Simulation summary

PBEsol run on ordered Mg0.5Cd0.5Se0.5S0.5 [P1] finished: lowest optical phonon frequency at Γ (imaginary shown as negative) = 38.73 cm-1